Simulation summary

- Ca₂LiNSe [P4/mmm], V_N (q = 0) defect, 40 atoms per supercell, pure elements as reference: DFT-r2SCAN (remark: doubtful: it includes the strain energy of another functional's geometry) energy of formation 3.8 eV
- cesium barium cadmium selenide Cs₂BaCd₂Se₄ [C2/m], (0 1 0) surface plane, t_film = 6.7 Å: DFT-r2SCAN conduction band minimum below the vacuum level 2.5 eV
- lanthanum bismuth telluride La₃Bi₂Te [Immm], (0 0 1) surface plane, t_film = 13.8 Å: DFT-r2SCAN average nearest-neighbor distance ⟨dNN⟩ 3.258 Å, film thickness measured between the outermost atomic centers 11.89 Å, shortest interatomic distance d_min 3.175 Å
- chalcopyrite InCuTe₂, Zr_Cu defect, 1/8 substitution: DFT-r2SCAN (remark: doubtful: the k-mesh, or the interpolation on it, may be too coarse) a-axis length 6.330 Å, c lattice constant 12.57 Å
- intermetallic Pd₂Au₅Ag₂, (001)-oriented film, ~8 Å thick, indexed on the ordered crystal's axes: DFT-r2SCAN (remark: doubtful) density of states N(E) averaged over approximately EF ± 0.2 eV 0.233 states/eV per atom
- intermetallic Y₅Ir₄Ni [P4/mmm]: BLYP density of states N(E) averaged over approximately EF ± 0.2 eV 0.552 states/eV per atom
- Hg2Zn2OF6 [Fd-3m], neutral Ar interstitial, 44-atom cell: DFT-HSE06 computed width of the largest electronic gap close to EF 2.420 eV, computed HOMO-LUMO gap 2.420 eV
- alpha-MoO₃ [Pnma], Pd_Mo defect, Pd doping level: 12.5%: DFT-r2SCAN net spin magnetisation per cell 2 μ_B, highest spin moment of any atom 0.846 μ_B
- intermetallic Hf₂NbPd₉ [P4/mmm], Ti_Hf defect, 1/4 substitution: DFT-r2SCAN ΔE_sub 0.6 eV
- zirconium titanium sulfide Zr₂TiS₆ [P3̄m1], V_Ti (q = 0) defect, 36 atoms per supercell, pure elements as reference: BEEF-vdW (remark: doubtful: it includes the strain energy of another functional's geometry) energy of formation 7.1 eV
- TiNbPdZn [P4mm], (110) surface, 7.9 Å film: vdW-DF-cx (remark: doubtful: it includes the strain energy of another functional's geometry) γ_surf 2.2 J/m^2
- Hf₆GeAs₂ [P31m], Zr_Hf defect (12-fold site), 1/18 substitution: DFT-r2SCAN a-axis length 7.234 Å, c lattice constant 3.815 Å, average nearest-neighbor distance at the 12-coordinate dopant site 3.023 Å, per-atom volume change ΔV/V0 0.275 %
- Au₂GeBi₂ [P1̄], (1 1 0) surface plane, t_film = 7.7 Å: HLE17 density of states N(E) averaged over approximately EF ± 0.2 eV 0.385 states/eV per atom
- Sn₃SiS₄Te₄ [P1]: DFT (LDA) (remark: doubtful: it includes the strain energy of another functional's geometry) E_form -0.2 eV per atom
- Nb2TiC3 [C2/m], (010) surface, 14.0 Å film: WC vacuum work function 3.8 eV
- NbPd6Zn [P4/mmm], neutral Nb vacancy, 32-atom cell: DFT-r2SCAN mean outward relaxation of the nearest neighbours around the defect 0.011 Å, greatest distance moved by any host atom 0.040 Å
- hafnium ruthenium silicide Hf₂RuSi₂ [C2/m], V_Hf (q = 0) defect (16-fold site), supercell size: 30 atoms: DFT-r2SCAN density of states N(E) averaged over approximately EF ± 0.4 eV 0.479 states/eV per atom
- intermetallic Sc₆NiZn₅ [Cmmm], (0 1 0) surface plane, t_film = 20.8 Å: r2SCAN+rVV10 density of states N(E) averaged over approximately EF ± 0.2 eV 0.696 states/eV per atom
- MnBa₂B₂O₆ [C2/m], (0 1 0) surface plane, t_film = 8.0 Å: DFT-HSE06 (remark: not the ground state) conduction band minimum below the vacuum level 1.7 eV
- Cd2HgSSe2 [P3m1], Te substituting for Se (next to 1 Cd and 3 Hg), 1 in 8: optB88-vdW (remark: doubtful: it includes the strain energy of another functional's geometry) ΔE_sub 0.3 eV
- In₃PAs₂ [Cm], V_In (q = 0) defect (site 5 of 6), 36 atoms per supercell, pure elements as reference: DFT-r2SCAN (remark: doubtful) energy of formation 4.0 eV
- magnesium beryllium selenide MgBeSe₂ [Cm], (0 1 0) surface plane, t_film = 5.8 Å: DFT-r2SCAN γ_surf 0.5 J/m^2
- ZnSnSbBi, (112̄0)-oriented film, around 9 Å in thickness, indices relative to the ordered structure's axes, outermost Bi exchanged for As: BEEF-vdW ionization energy 4.8 eV
- Heusler InCu₂Y [Fm3̄m], (1 1 0) surface plane, t_film = 9.2 Å: r2SCAN+SOC (remark: doubtful: the cells may differ in a second way, such as a distortion that only some of them made, so their differences needn't come from the stated change) vacuum work function 3.8 eV